When B in an interstitial site at the (110) twin boundary of MnP-structured NiSi (most stable interstitial site that displaces no host atom, one solute atom per 0.68 nm²) is calculated with DFT-r2SCAN (remark: not checked against measurements), the solute segregation energy from a bulk interstitial position in NiSi (negative for binding) is -0.45 eV.